According to r²SCAN+rVV10, Tl2Mg3Cl8 [C2/m] has a ΔH$_f$ of -1.90 eV per atom.

At the r²SCAN+rVV10 level, C$_2$H$_8$Br$_2$Si$_2$ [Pbca, no. 61] shows a DOS effective mass m$_d$* of the conduction band of 1.7 mₑ, an effective density of states in the conduction band at 300 K of 5.8e+19 cm^-3, an energy separation to the next conduction band of 0.00 eV, a valence-band hole effective mass of 4.5 mₑ, a hole density-of-states effective mass of 8.2 mₑ and a valence band effective density of states N$_v$ at 300 K of 5.9e+20 cm^-3.

At the r²SCAN level, O$_6$PdTeTl [P$\bar{3}$1c, no. 163] shows a calculated VBM–CBM gap of 0.00 eV.

According to r²SCAN, CaRh$_4$Sc [F$\bar{4}$3m, no. 216] has a volume-normalised absorption cross-section of a small spherical particle in water over 400–700 nm of 12 μm²/μm³ and a volume-normalised absorption cross-section of a small spherical particle in water over 700–1350 nm of 2.6 μm²/μm³.

According to r²SCAN, Cu$_2$Hf$_2$Ni$_5$ [C2/m, no. 12] has an ε″ (interband, 3 eV) of 15 and an ε″ (interband, 5 eV) of 8.5.

At the r²SCAN level, BiMgZr [P4/nmm, no. 129] shows a volume-normalised absorption cross-section of a small spherical particle in water over 400–700 nm of 7.6 μm²/μm³ and a volume-normalised absorption cross-section of a small spherical particle in water over 700–1350 nm of 2.0 μm²/μm³.

According to r²SCAN, Cr$_4$MoNb [F$\bar{4}$3m, no. 216] has a L* value of 84, a color coordinate a* of -1, a CIELAB b* of 1 and a CIELAB chroma C* of 1.

At the r²SCAN level, As$_2$SrV$_2$ [I4/mmm, no. 139] shows a Sr-site V$_{zz}$ of -3.64 ×10²¹ V/m², a η$_Q$(Sr) of 0.00, an absolute value of eQV_zz/h at the strontium nucleus of 26.8 MHz, a frequency of the uppermost Sr NQR line of 4.47 MHz, a V-site V$_{zz}$ of 1.23 ×10²¹ V/m² and a η$_Q$(V) of 0.00.